Q: What does r2SCAN give for BaMg2In2N4 [C2/m]?
A: The magnetic moment is 0.0 μB/atom.

Q: What does r2SCAN give for Mn2RuPd9 [Cmmm]?
A: The magnetic moment is 1.1 μB/atom.

Task: estimate the r2SCAN result for ZnSrO2 [Pnma].
Answer: magnetic moment 0.0 μB/atom

Q: What does PBEsol give for LaCuSnS3 [Pmmn]?
A: The magnetic moment is 0.0 μB/atom.

Task: estimate the r2SCAN result for WO2 [Pbcn].
Answer: magnetic moment 0.0 μB/atom

Task: estimate the r2SCAN+U result for LiMn2F6 [Pc].
Answer: magnetic moment 1.0 μB/atom

Task: estimate the r2SCAN+rVV10 result for CrSbO3 [R3c].
Answer: magnetic moment 0.0 μB/atom

Task: estimate the r2SCAN result for PtRhGe [P-62m].
Answer: magnetic moment 0.0 μB/atom

Q: What does r2SCAN+rVV10 give for Ag2KSI [Fmm2]?
A: The magnetic moment is 0.0 μB/atom.

Q: What does r2SCAN+U give for MnCdSi2O6 [C2]?
A: The magnetic moment is 0.0 μB/atom.

Task: estimate the HSE06 result for MnO [I-4m2].
Answer: magnetic moment 0.0 μB/atom

Q: What does r2SCAN+rVV10 give for LiBO2 [P2/c]?
A: The magnetic moment is 0.0 μB/atom.

Q: What does r2SCAN+U give for TiBa2SiO6 [P21/m]?
A: The magnetic moment is 0.0 μB/atom.

Task: estimate the r2SCAN+rVV10 result for PbSnO2 [Pmma].
Answer: magnetic moment 0.0 μB/atom

Q: What does r2SCAN+U give for MoVRbCl6 [P3m1]?
A: The magnetic moment is 0.0 μB/atom.

Q: What does LAK give for Mg5SrP4 [P-3m1]?
A: The magnetic moment is 0.0 μB/atom.

Task: estimate the PBE result for CrFeF6 [R-3].
Answer: magnetic moment 0.2 μB/atom

Task: estimate the r2SCAN+rVV10 result for Pb2GeS4 [P21/c].
Answer: magnetic moment 0.0 μB/atom

Task: estimate the r2SCAN+rVV10 result for GaCd2CuTe4 [I-42m].
Answer: magnetic moment 0.0 μB/atom

Task: estimate the r2SCAN result for RbMn2CrO6 [C2/m] (remark: the magnetic order is undecided).
Answer: magnetic moment 0.3 μB/atom

Task: estimate the PBE result for NiYAs [P4/nmm].
Answer: magnetic moment 0.0 μB/atom

Task: estimate the r2SCAN result for Ru2MnLu [Fm-3m].
Answer: magnetic moment 0.0 μB/atom

Q: What does r2SCAN+rVV10 give for ThOF2 [I41/amd]?
A: The magnetic moment is 0.0 μB/atom.

Task: estimate the r2SCAN result for Ti2YCaO6 [Imm2].
Answer: magnetic moment 0.1 μB/atom